r2SCAN meta-GGA run on TaMg2Ag3O6 (#193) finished: compression modulus = 126 GPa
r2SCAN meta-GGA run on Ag2Hf2N (#164), (0001) surface plane finished: work function Φ = 3.79 eV
r2SCAN meta-GGA run on ordered In0.5Al0.5N (#33) finished: net magnetization = 0.00 μB/atom
r2SCAN meta-GGA run on nickel metasilicate (#14) finished: average surface energy of the equilibrium crystal shape = 1.29 J/m2, Wulff area ratio A_{hkl}/A_total for the dominant form = 41 %, ECS flatness = 1.16, elongation of the Wulff polyhedron = 1.28, sphericity (Wulff construction) = 0.91, 5 nm particle formation energy = -2.153 eV per atom
r²SCAN+rVV10 run on AcSCl (#62) finished: modulus of rigidity = 23 GPa, elastic modulus = 62 GPa
r²SCAN+rVV10 run on Ba4AsTe2Br (I4/mmm) finished: net magnetization = 0.00 μB/atom
r2SCAN meta-GGA run on Ni7Co5 (#65) finished: average volume per atom = 10.6 A^3/atom
r2SCAN meta-GGA run on Zn9InC10N20 (#1), spin-unpolarized finished: ΔE_f = -0.11 eV per atom